Computed values

monoclinic ordered Cd0.8Hg0.2S0.6Se0.4 in Cm, No. 8, point defect Cu_Cd (next to 4 Se), 1/12 substitution by HSE06 (remark: doubtful) -> net spin magnetic moment per cell 0.000 Bohr magnetons, largest on-site spin moment 0.000 Bohr magnetons
tetragonal Pd5AgSe in P4/mmm, No. 123, point defect Mn_Pd (12-fold site), 1/20 substitution by HSE06 -> net spin magnetic moment per cell 5.048 Bohr magnetons, largest on-site spin moment 4.580 Bohr magnetons
tetragonal BZrN2Cl in I-4m2, No. 119, point defect C_N, 1/10 substitution by r2SCAN+rVV10 -> net spin magnetic moment per cell 1 Bohr magnetons, largest on-site spin moment 0.342 Bohr magnetons
β-MgMoO4 in C2/m, Na substituting for Mg (site 1 of 2), 1 in 8 by optB86b-vdW -> net spin magnetic moment per cell 0.999 Bohr magnetons, largest on-site spin moment 0.311 Bohr magnetons
rhombohedral ZrNb3O6 in R-3, No. 148, point defect Mo_Nb, 1/12 substitution by r2SCAN+D3(BJ)-ATM -> net spin magnetic moment per cell 1 Bohr magnetons, largest on-site spin moment 0.633 Bohr magnetons
GdSI, point defect Bi_S in a sheet, 1/12 substitution by optPBE-vdW (remark: doubtful: the run may have ended in a false, metastable or unconverged electronic or spin state) -> net spin magnetic moment per cell 85 Bohr magnetons
trigonal Ca2MgS3 in P-3m1, No. 164, point defect Sb_Mg, 1/4 substitution by PBEsol (remark: doubtful) -> net spin magnetic moment per cell 0.444 Bohr magnetons, largest on-site spin moment 0.092 Bohr magnetons
triclinic NiTeO4 in P-1, No. 2, point defect Te_Ni×, 36-atom host supercell by r2SCAN -> net spin magnetic moment per cell 2.001 Bohr magnetons, largest on-site spin moment 1.659 Bohr magnetons